First-principles data

P on the Ru site at the Σ3 (112)[1-10] symmetric tilt grain boundary of CsCl-type RuAl, 1.15 solute atoms/nm² by PBEsol + Landauer transport (remark: the same calculation in r2SCAN missed its lab check on pure metals' clean boundaries; may not be converged) => excess specific resistance relative to the clean boundary 0.319 fΩ m², areal resistance 0.941 fΩ m², average reflection probability R 56.2 %, Landauer–Büttiker conductance per unit area 0.5975 ×10¹⁵ S/m²
reaction ZrCl2* → ZrCl* + Cl* on Si-terminated ZrSi2(021) (axes c < a < b) by RPBE//rev-vdW-DF2 (remark: this method puts whole depositions too far uphill) => ΔEr (each adsorbed species calculated separately) 0.01 eV
C (Fd-3m, no. 227), substitutional Ru (RuC), total spin moment of 0 μB in the 0 charge state and 1 μB in the -1 charge state by DD-r2SCAN + one-dimensional multiphonon theory with HSE06 coupling (remark: from an extrapolated curve; such values missed their lab check badly, and real capture can be far faster) => electron capture cross-section σn at 300 K via direct multiphonon emission, defect charge q = 0 before capture 2.1e-15 cm²
Si–Si bond scission in Si(OH)3-SiH3 (Si cluster model) by aqueous F⁻ in the presence of NH4⁺, associative alternative to the most favorable pathway found, 1 M etchant as a preformed complex, 3 added explicit waters by DLPNO-CCSD(T)/CBS//B3LYP-D4 plus ωB97M-V/SMD solvation (remark: this method missed its lab check) => overall free-energy barrier ΔG‡ (25 °C, largest climb from the reactants or any earlier minimum) 64.5 kJ/mol
an extra La atom in organosilicate glass (SiCOH) with one methyl group to three Si, charge +1, mean over cells by DD-PBE0 on r2SCAN geometries (remark: not checked against measurements; the glass is a bond-switching model; a lower path may be missing) => migration energy barrier to a distance of 10 Å, referenced to the lowest site 3.31 eV
the gas-phase ion-pair formation e⁻ + TiCl3(NC4H8) → TiCl2(NC4H8)⁺ + Cl⁻ + e⁻, ligand: pyrrolidino by B2GP-PLYP-D3(BJ)//ωB97X-D3(BJ) (remark: not checked against measurements) => 0 K thermochemical threshold energy 8.01 eV
H⁻ production by DEA to gas-phase IrHF2 with IrF2 as the neutral fragment by ωB97M-V//ωB97X-D3(BJ) (remark: not checked against measurements) => 0 K thermochemical threshold energy 1.86 eV
solid Cu2(C10H21N2)2 (C10H21N2 has SMILES CCC(C)N=C(C)[N-]C(C)CC), molecular crystal, SG C2/c, 2 f.u./primitive cell, disordered structure treated as ordered by rev-vdW-DF2 (remark: the crystal's structure is less sure, from a coarse mesh) => mean Cu-N bond length 1.883 Å, mean bridged Cu-Cu distance 2.408 Å, shortest intermolecular C···H distance 2.84 Å, shortest intermolecular H···H distance 2.34 Å, shortest intermolecular C···C distance 3.73 Å, shortest intermolecular Cu···C distance 3.53 Å
Σ5 (001) twist grain boundary in CsCl-type RhAl by r2SCAN + Landauer transport (remark: this method missed its lab check on pure metals' clean boundaries) => areal resistance 3.51 fΩ m², average reflection probability R 62.2 %, Landauer–Büttiker conductance per unit area 0.1775 ×10¹⁵ S/m²
unmodified gold (111), ordered monolayer of the phosphonic acid C18H39O3P (R-PO(OH)2 → RPO3H* + ½ H2, R = octadecyl) by r2SCAN+rVV10 on rev-vdW-DF2 geometries (remark: this kind of calculation missed its lab check; without the herringbone reconstruction) => grafting density σ with minimum energy per molecule (σ = 3.43, 3.92 or 4.58) 4.58 molecules/nm²
single gas-phase pair of neutral C and Ag atoms, lowest electronic state found, unrestricted calculation by scalar-relativistic r2SCAN => ⟨S²⟩ value at R = 1 Å 3.75, ⟨S²⟩ value at R = 1.1 Å 3.76, ⟨S²⟩ value at R = 1.2 Å 3.76, ⟨S²⟩ value at R = 1.3 Å 3.76, ⟨S²⟩ value at R = 1.4 Å 3.76, ⟨S²⟩ value at R = 1.5 Å 3.77
gas-phase dissociation SiH(OMe)2 → Si(OMe)2 + H by PBE0-D3(BJ)//ωB97X-D3(BJ) (remark: not checked against measurements) => BDE(0 K) 1.78 eV
reaction Al(CF3)Cl2(g) → AlCl2(g) + CF3(g) by ωB97M-V//ωB97X-D3(BJ) (remark: not checked against measurements) => BDE(0 K) 3.39 eV
low-density amorphous InGaZnO4 (5.53 g/cm³), O atom (bonded to 1 Ga and 3 Zn; 2.89 Å from the defect) at an O vacancy holding two H (charge +2; as one H on metal and a hydroxyl; the missing O was bonded to 1 Ga and 2 Zn; nearest metals Ga at 2.1 Å, Zn at 2.2 Å, Zn at 2.5 Å, Zn at 3.3 Å and Ga at 3.9 Å) by r2SCAN (remark: not checked against measurements; a learned potential made the glass; without the cell's charged background, about 0.2 eV higher per unit of positive charge; with the core hole its sign may differ) => initial-state ΔBE(O 1s) vs. the O mean in the defect-free film 0.42 eV, O 1s binding energy shift in the initial-state approximation, relative to the same atom without the defect 0.24 eV
HfO2 in the tetragonal P42/nmc structure with Al replacing 12.5% of the cations, charge-balanced by vacancies on 3.12% of the O sites, film constrained in plane to the (001) net of the polar phase, biaxially strained by 0%, own lowest-energy orientation, alloy modeled by one Hf28Al4O62 SQS by r2SCAN (remark: the same calculation in r2SCAN+rVV10 missed its lab check; the tetragonal cell is distorted, and is tetragonal only on average; functionals disagree widely) => mean static dielectric constant at fixed strain 56.7, static permittivity normal to the film at fixed strain, with its fourfold axis in the film's plane 52.5, minimum principal value of the static relative permittivity tensor at fixed strain 18.5, intermediate principal value of the clamped static dielectric tensor 25.6, highest principal static relative permittivity at constant strain 126.1
amorphous SiO2 with 4.1 OH per nm², reaction O-[C3H9Si]* + WF6 → O-WF5* + [C3H9Si]F at a full inhibitor layer of (dimethylamino)trimethylsilane (bound by SiMe3(NMe2) + H* → SiC3H9* + C2H7N; 2.8 per nm²), less one molecule per cell,, 1.45 nm² cell, gas at 10 Pa by transition-state theory on rev-vdW-DF2//r2SCAN+rVV10 (remark: not checked against measurements; one patch of a glass that a learned potential made; the slab has a lower form; with estimated vibrations) => log10 of the forward rate constant from the adsorbed state (s⁻¹) at 400 °C -3.4
monoclinic Hf0.5Zr0.5O2, space group P21/c, doped with yttrium (6.25% of cation sites) and containing 1.56% compensating oxygen vacancies, film constrained in plane to the (001) net of the polar phase, biaxially strained by 0%, own lowest-energy orientation, alloy modeled by one Hf15Zr15Y2O63 SQS by r2SCAN+rVV10 => average Born effective charge of Y 3.91 e, average Born effective charge of Hf 5.13 e, average Born effective charge of Zr 5.22 e, average Born effective charge of O -2.59 e
Cu self-diffusion along the coincidence interface of Cu(111) with C-terminated 3C-SiC(-1-1-1), 13:9 surface unit cells, twist angle 13.9°, in-plane strain in SiC of -1.4% and -1.4% by r2SCAN (remark: this method missed its lab check; an idealized interface; may depend on the cell's width) => Cu self-interstitial migration energy along [-101] 0.52 eV, Cu self-interstitial migration energy along [1-21] 0.52 eV
Mg at the Rh(111)/α-quartz SiO2(0001) coincidence interface with O-terminated SiO2, ground-state interstitial site, one solute per 0.81 nm² of interface, 13:4 surface-cell match, rotation angle 13.9°, SiO2 under -1.5% and -1.5% in-plane strain by r2SCAN (remark: not checked against measurements; an idealized interface, with no sites tried inside the SiO2; an atom of the other material was displaced) => energy of the segregated solute minus that of the solute on a substitutional site in bulk Rh -2.94 eV
gaseous n-C3F7, name: heptafluoropropyl radical by ωB97X-D3(BJ) => min. signed Hirshfeld charge on one F atom -0.06 e, most positive fluorine Hirshfeld atomic charge -0.04 e, min. signed Hirshfeld charge on one C atom 0.09 e, most positive carbon Hirshfeld atomic charge 0.19 e, minimum F atomic spin population (Hirshfeld) 0.00, highest Hirshfeld atomic spin density on any F atom 0.12
YNiGa4 (Cmcm, no. 63), r2SCAN cell and atomic positions, with b > c > a by LAK => a-axis ρ₀λ figure of merit in the constant-mean-free-path approximation 12.8 ×10⁻¹⁶ Ω m², product of bulk resistivity and electron mean free path for current along b, with constant mean free path 26.6 ×10⁻¹⁶ Ω m², ρ₀λ product along c (constant mean free path approximation) 13.9 ×10⁻¹⁶ Ω m², ρλ (constant λ, from direction-averaged σ) 16.0 ×10⁻¹⁶ Ω m²
Si-I, N-vacancy complex (VSi–NSi), total spin moment of 0 μB in the +1 charge state and 1 μB in the 0 charge state by DD-r2SCAN (remark: such values missed their lab check) => photoluminescence linewidth at 0 K for recombination of a conduction-band electron with the defect in charge state +1 0.11 eV
solid Al(C9H11F6N2O)(Me)2 (C9H11F6N2O has SMILES CN(C)CCN=C(C=C([O-])C(F)(F)F)C(F)(F)F), molecular crystal, space group P21/c, 4 formula units per primitive cell, hypothetical packing copied from the In analogue, an ordered model of a disordered crystal by PBE0-D4//rev-vdW-DF2 (remark: the same calculation in rev-vdW-DF2 missed its lab check on differences between like compounds) => static-lattice sublimation energy 89.9 kJ/mol, heat of sublimation at 298 K 83.9 kJ/mol, D4 dispersion contribution to the static sublimation energy 90.7 kJ/mol
single Cd atom on freestanding monolayer h-BN with one N vacancy by rev-vdW-DF2 on r2SCAN+rVV10 geometries (remark: the same calculation in r2SCAN+rVV10 missed its lab check) => binding energy at the global-minimum site with respect to the free atom, positive if bound 0.28 eV, penetration transition-state energy vs. free atom 4.68 eV, lowest-energy-site energy with respect to an adatom on the pristine monolayer -0.15 eV, ΔETS for passing through the sheet (ref. adatom on pristine sheet) 4.81 eV